1. (11-20)-oriented Ca3N2 surface (P-3m1), 11.5-Å-thick slab: r2SCAN+rVV10 calculated Eg (direct) 1.027 eV; vs measured: bulk Ca3N2 (α, anti-bixbyite, Ia-3): band gap = 1.55 eV
2. (100)-oriented Rb2PdSSe surface (Cmc21), 7.4-Å-thick slab: HSE calculated Eg (direct) 1.409 eV
3. (11-20)-oriented BiInO3 surface (R3c), 11.7-Å-thick slab: HISS+SOC calculated Eg (direct) 3.984 eV
4. (11-20)-oriented NaYTl2Cl6 surface (R-3), 11.3-Å-thick slab: HSE calculated Eg (direct) 4.804 eV